First-principles data

1. BaIrSbO6 in P312: ωB97X calculated E_gap (HOMO-LUMO) 6.702 eV, max. atomic spin moment ms 1.324 μB
2. Rh2Co3(11-20) in R-3m, 10.3 Å film: PBEsol DOS within ~0.2 eV of EF 1.338 states/eV per atom, spin polarisation near the Fermi level -30.58 %, max. atomic spin moment ms 1.996 μB
3. D022 NbAl3, substitutional Cu impurity at the Al site (site 2 of 2), 1 in 27: SCAN+rVV10 (remark: doubtful: it includes the strain energy of another functional's geometry) substitution energy 0.62 eV
4. Ge5Si3 in Amm2, neutral native Si interstitial, 48-atom cell, Ge-rich: HSE06 (remark: doubtful: it includes the strain energy of another functional's geometry) formation energy 4.17 eV
5. Al2S3 in Cmc2_1: LMBJ direction-averaged hole mass mh (harmonic mean) 1.216 m_e
6. Ba2Sc2Au2Te5Se in Pm: r2SCAN mixing enthalpy with respect to P21/m BaScAuTe3 and P21/m BaScAuSe3 5.368 meV/atom
7. SrMg2PtIn(100) in I4mm, 10.9 Å film: SOGGA (remark: doubtful: it includes the strain energy of another functional's geometry) γ_surf 0.89 J m-2
8. TaW2Mo4 in I4mm, neutral Ta-on-W antisite defect (8-fold site), 35-atom cell, from the pure elements: rev-vdW-DF2 (remark: doubtful: it includes the strain energy of another functional's geometry) formation energy -0.52 eV
9. TaNb2W3(110) in P4/mmm, 4.5 Å film: PET-OMat-S (machine-learned potential) γ_surf 2.61 J m-2
10. AgGaP2Se6 in C2: r2SCAN+D3(BJ) average electron effective mass 0.23 m_e
11. BaH2TeO2F4 in Pmn21, (100) surface, 12.3 Å film: r2SCAN VBM depth below vacuum 7.18 eV
12. Au3Ag4In2 in C2/m: HSE06 (remark: doubtful: it includes the strain energy of another functional's geometry) formation energy per atom -0.13 eV per atom